Calculated properties

[r2SCAN+rVV10] 2H-MoSe2, rhodium substituting for molybdenum (remark: this charge state isn't settled): Bader charge of the Rh atom in charge state +2 = 0.18 e, Bader charge of the Rh atom in charge state +1 = 0.16 e, Bader charge of the Rh atom in charge state -2 = 0.12 e